Vacancy-mediated indium diffusion in Mo2C (Pbcn, orthorhombic) (replacing molybdenum, paired with a molybdenum vacancy, with a < c < b) was studied in DFT-r2SCAN (remark: this method missed its lab check), where its activation energy for diffusion with a frozen-in vacancy concentration equals 2.43 eV.
Within DFT-r2SCAN, vacancy-mediated tin diffusion in TaC (Fm-3m, cubic) (substituting for Ta, as a complex with a vacant Ta site) (remark: this method missed its lab check) is found to have an activation energy for diffusion with a frozen-in vacancy concentration of 5.07 eV.
Within DFT-r2SCAN, vacancy-mediated germanium diffusion in Al3Ru2 (I4/mmm, tetragonal) (begun from Ge on an Ru site and an Ru vacancy, lowest pair configuration with Ge relocated to an Al site) (remark: this method missed its lab check; an upper bound) is found to have an activation energy for diffusion with a frozen-in vacancy concentration of 2.67 eV.
Within optB86b-vdW on r²SCAN geometries, vacancy-mediated antimony diffusion in IrO2 (P4_2/mnm, tetragonal) (substituting for Ir, as a complex with a vacant Ir site) (remark: the same calculation in r2SCAN missed its lab check; a structure wasn't relaxed in its final electronic state) is found to have an activation energy for diffusion with a frozen-in vacancy concentration of 4.39 eV.